{"compound": "BaAg2Zn2", "space_group": "P-1", "method": "r²SCAN", "states at the Fermi level [per eV per atom]": 0.49}
{"compound": "La2Mg3Co2", "space_group": "C2/m", "method": "r²SCAN", "states at the Fermi level [per eV per atom]": 0.53}
{"compound": "tetragonal Gd4Co3Ga16", "space_group": "No. 123", "method": "r²SCAN", "states at the Fermi level [per eV per atom]": 0.18}
{"compound": "orthorhombic BaNiScS3", "space_group": "No. 63", "method": "r²SCAN", "states at the Fermi level [per eV per atom]": 0.22}
{"compound": "tetragonal RhPd9Pt2", "space_group": "No. 123", "method": "r²SCAN", "states at the Fermi level [per eV per atom]": 1.40}
{"compound": "tetragonal ThRh2B2C", "space_group": "No. 139", "method": "r²SCAN", "states at the Fermi level [per eV per atom]": 0.17}
{"compound": "tetragonal ZrTi3Ge2", "space_group": "No. 107", "method": "r²SCAN", "states at the Fermi level [per eV per atom]": 0.55}
{"compound": "orthorhombic LaIr2Al10", "space_group": "No. 63", "method": "r²SCAN", "states at the Fermi level [per eV per atom]": 0.32}
{"compound": "rhombohedral La2Pt15Au2", "space_group": "No. 166", "method": "r²SCAN", "states at the Fermi level [per eV per atom]": 0.71}
{"compound": "trigonal Ba2PtIn6", "space_group": "No. 164", "method": "r²SCAN", "states at the Fermi level [per eV per atom]": 0.57}
{"compound": "orthorhombic Ca2Mg3Au9", "space_group": "No. 21", "method": "r²SCAN", "states at the Fermi level [per eV per atom]": 0.25}
{"compound": "monoclinic Ca3Au2Al4", "space_group": "No. 12", "method": "r²SCAN", "states at the Fermi level [per eV per atom]": 0.49}
{"compound": "orthorhombic PdGeTe", "space_group": "No. 29", "method": "r²SCAN", "states at the Fermi level [per eV per atom]": 0.14}
{"compound": "cubic PdCuAuZn", "space_group": "No. 216", "method": "r²SCAN", "states at the Fermi level [per eV per atom]": 0.33}
{"compound": "orthorhombic VRhIr", "space_group": "No. 63", "method": "r²SCAN", "states at the Fermi level [per eV per atom]": 0.72}
{"compound": "tetragonal Mg2PtZn", "space_group": "No. 119", "method": "r²SCAN", "states at the Fermi level [per eV per atom]": 0.24}
{"compound": "monoclinic Au4Zn5Al", "space_group": "No. 12", "method": "r²SCAN", "states at the Fermi level [per eV per atom]": 0.22}
{"compound": "rhombohedral LaMgAu4In2", "space_group": "No. 166", "method": "r²SCAN", "states at the Fermi level [per eV per atom]": 0.36}
{"compound": "orthorhombic Y4IrGe8", "space_group": "No. 25", "method": "r²SCAN", "states at the Fermi level [per eV per atom]": 0.35}
{"compound": "tetragonal HfCo4B4", "space_group": "No. 86", "method": "r²SCAN", "states at the Fermi level [per eV per atom]": 0.21}
{"compound": "orthorhombic WMo", "space_group": "No. 67", "method": "r²SCAN", "states at the Fermi level [per eV per atom]": 0.46}
{"compound": "CuInGa5", "space_group": "P4/mmm", "method": "r²SCAN", "states at the Fermi level [per eV per atom]": 0.39}
{"compound": "La3PtAu3", "space_group": "C2/m", "method": "r²SCAN", "states at the Fermi level [per eV per atom]": 0.62}
{"compound": "orthorhombic ScNbSb", "space_group": "No. 62", "method": "r²SCAN", "states at the Fermi level [per eV per atom]": 0.46}